Simulation summary

| Formula | System | Method | Remark | Result |
|---|---|---|---|---|
| regular O atom (as a self-trapping site) near the interface of amorphous HfO2 on amorphous InGaZn4O7 | 3.6 Å into the amorphous HfO2 from interface 2, at a site bonded to 3 Hf, Fermi level at the VBM of amorphous InGaZn4O7 | HSE06 | one site in one model; not checked against measurements | formation energy for charge +1 with the neutral as-built site as zero -1.01 eV; formation energy for charge 0 with the neutral as-built site as zero 0.00 eV |
| a regular Si atom (as a self-trapping site) near the interface of HfO2/SiO2 on Si(001) (model 2) | 1.9 Å into the amorphous SiO2 from interface 1, the upper (001) face of Si against SiO2, at a site bonded to 4 O, Fermi level at the VBM of Si | HISS | one site in one model; not checked against measurements | formation energy for charge 0 with the neutral as-built site as zero 0.00 eV |
| regular Ga atom (as a self-trapping site) near the interface of amorphous Al2O3 on amorphous InGa3Zn2O8 | 4.1 Å into the amorphous InGa3Zn2O8 from interface 1, at a site bonded to 4 O, Fermi level at the VBM of amorphous InGa3Zn2O8 | r2SCAN | one site in one model; not checked against measurements | formation energy for charge 0 with the neutral as-built site as zero 0.00 eV |